Ba2Ta5O9 (P4/mmm) by DFT-r2SCAN → magnetization M 0.00 μB per atom
Mn2Ru3Al4 (P-3m1, no. 164) by DFT-r2SCAN → magnetization M 0.00 μB per atom
Ruddlesden-Popper Sr2TiO4 (I4/mmm) by PBE0 → magnetization M 0.00 μB per atom
ScZr3Co2 (Fd-3m) by DFT-r2SCAN → magnetization M 0.00 μB per atom